Simulation summary

* H_i in the interfacial region of Si4O5N2 on Si(001), Δz = 8.2 Å into Si from interface 2, 2 Si bonded in the +1 state, 1 Si in the -1 state: HSE (remark: one site in one model; a metastable level; this method missed its lab check) 0/-1 CTL referenced to the VBM of amorphous Si4O5N2 2.95 eV, energy from the 0/-1 transition level up to the amorphous Si4O5N2 CBM 3.06 eV
* amorphous In-Ga-Zn oxide (In:Ga:Zn = 1:3:2), O atom (of a hydroxyl; neighbours Ga at 1.92 Å (which has 5 O), In at 2.18 Å (5 O); H at 0.980 Å; 0.98 Å from the defect) at interstitial H (charge +1; as a hydroxyl; nearest metals Ga at 2.5 Å, In at 2.6 Å, Zn at 2.7 Å, Ga at 2.9 Å and Ga at 3.3 Å): HSE06 on r2SCAN geometries (remark: such values missed their lab check; a learned potential made the glass) ¹⁷O quadrupolar coupling constant C_Q 6.79 MHz, ηQ 0.77
* tetragonal (P42/nmc) ZrO2 co-doped with 6.25 at.% Ga and 6.25 at.% Nb (cation basis), cell and ions relaxed to zero stress, single Zr28Ga2Nb2O64 SQS cell: r2SCAN+rVV10 ECN(O) 3.0, mean bond distance of O to its bonded neighbours 2.108 angstrom
* dissociative ionization of gaseous MnH(CO) into Mn(CO) + H⁺ + 2 e⁻ by electron impact: B2GP-PLYP-D3(BJ)//ωB97X-D3(BJ) (remark: not checked against measurements; spin-contaminated; a ligand is only loosely held, with no true bond) thermochemical threshold Eth(0 K) 15.45 eV